Calculated properties

TASK run on Si monovacancy in the vicinity of the Si0.75Ge0.25(001)/SiO2 interface with Si0.75Ge0.25 biaxially strained to the Si lattice parameter, at a depth of 4.8 Å in the Si0.75Ge0.25 from interface 2, with 1 Ge + 3 Si as nearest neighbors (remark: one site in one model; a nearby site is lower; a lower state of another sort isn't counted; includes a wider rearrangement of the stack; the same calculation in HSE06 missed its lab check) finished: thermodynamic charge transition level ε(-1/-2) referenced to the Si0.75Ge0.25 valence band maximum = 0.79 eV